## indium nitride, (10-10) surface plane, 12.3 Å film
DFT (LDA) results
electron affinity: 5.25 eV
experimental value: InN (P63mc): electron affinity 5.8 eV